## α-cristobalite SiO2(101) at 4.9 NH2/nm², etch step (*O)SiF3 + HF(g) + HF(g) → *OH + HF(g) + SiF4(g) (HF breaking the last Si-O back bond, with a second HF as the proton's relay; once the site has reacted with 2 HF), computational cell spanning 1.63 nm² in the surface plane
RPBE//r2SCAN+rVV10 results
remark: r2SCAN+rVV10 missed its lab check on barriers; a higher saddle may lie on the way; a lower path may exist; the surface is metastable, as it has a lower form
transition-state energy relative to the separated reactants: 1.28 eV
transition-state energy relative to the adsorbed products: 1.83 eV

## Ge→Al substitution (Ge in place of Al) at the Σ3 (111)[1-10] symmetric tilt GB in CsCl-structure RuAl, one solute per 0.62 nm² of boundary area
RPBE results
remark: not checked against measurements; the fracture surfaces are metastable
Rice-Wang change in cleavage work per impurity atom (negative when embrittling), impurity at its minimum-energy site on either cleaved surface: -0.75 eV